{"formula": "Cr3 Sb2 V3", "sg": "R32, no. 155", "case": "external pressure of 5 GPa", "xc": "DFT-PBEsol", "electronic density of states near the Fermi level (within about 0.2 eV) [states/eV per atom]": 0.763}
{"formula": "Mg2Zr2Mn", "sg": "I4/mmm", "case": "-2% uniaxial strain along [110]", "xc": "DFT-PBEsol", "electronic density of states near the Fermi level (within about 0.2 eV) [states/eV per atom]": 0.762, "strain-induced change in total energy [meV atom⁻¹]": 0.451, "uniaxial stress (tension positive) [GPa]": -0.418}
{"formula": "ordered Hf0.5Zr1.5PbAs", "sg": "P3m1, no. 156", "case": "fixed HfZr3Sb2As2 cell", "xc": "optB88-vdW", "electronic density of states near the Fermi level (within about 0.2 eV) [states/eV per atom]": 0.781}
{"formula": "As4 Au3 Ca2", "sg": "P4mm, no. 99", "xc": "DFT-PBEsol", "electronic density of states near the Fermi level (within about 0.2 eV) [states/eV per atom]": 0.434}
{"formula": "Au1 Bi1 In2 Sn1", "sg": "P3m1, no. 156", "case": "ε_biax = +3% in the (0001) plane", "xc": "HSE12s", "electronic density of states near the Fermi level (within about 0.2 eV) [states/eV per atom]": 0.378}
{"formula": "Ag1 C1 Ni2 Ru1", "sg": "P4/mmm, no. 123", "case": "fixed MgRuNi2C cell", "xc": "AM05", "electronic density of states near the Fermi level (within about 0.2 eV) [states/eV per atom]": 1.092, "largest atomic spin magnetic moment [μ_B]": 0.000}
{"formula": "Co2 Pb3", "sg": "P-3m1, no. 164", "xc": "PBEsol+SOC", "electronic density of states near the Fermi level (within about 0.2 eV) [states/eV per atom]": 0.889, "largest atomic spin magnetic moment [μ_B]": 0.704, "magnitude of the largest atomic orbital magnetic moment [μ_B]": 0.098}
{"formula": "Co1 Fe1 Ga1", "sg": "P6_3/mmc, no. 194", "xc": "DFT-PBEsol", "electronic density of states near the Fermi level (within about 0.2 eV) [states/eV per atom]": 0.748, "degree of spin polarisation around EF [%]": -41.78, "largest atomic spin magnetic moment [μ_B]": 2.395}
{"formula": "Ge4 La2 Mn3 Zn1", "sg": "P-4m2, no. 115", "xc": "DFT-PBEsol", "electronic density of states near the Fermi level (within about 0.2 eV) [states/eV per atom]": 0.653, "degree of spin polarisation around EF [%]": -38.59, "largest atomic spin magnetic moment [μ_B]": 3.169}
{"formula": "Mn2 V1", "sg": "I4/mmm, no. 139", "xc": "TPSS", "electronic density of states near the Fermi level (within about 0.2 eV) [states/eV per atom]": 1.147, "average vF [10⁵ m/s]": 3.144}
{"formula": "In1 O4 W1", "sg": "Cmmm, no. 65", "xc": "DFT-PBEsol", "electronic density of states near the Fermi level (within about 0.2 eV) [states/eV per atom]": 0.216}
{"formula": "Ag1 Mo4", "sg": "I4/m, no. 87", "xc": "HISS", "electronic density of states near the Fermi level (within about 0.2 eV) [states/eV per atom]": 0.707}